Calculated properties

orthorhombic Ti$_{2}$N$_{2}$O in Cmc2$_{1}$, -1% [001] uniaxial strain; PBE; a-axis lattice constant 10.11 Å; lattice constant b 6.073 Å; unit-cell parameter c 5.408 Å; crystal density 2.795 g/cm3; mean distance to the closest neighbouring atom 1.858 Å; shortest N–neighbor distance in the first coordination shell 1.908 Å
ScSbSe$_{3}$, 2D sheet; optB86b-vdW (remark: doubtful); ionization potential 6.4 eV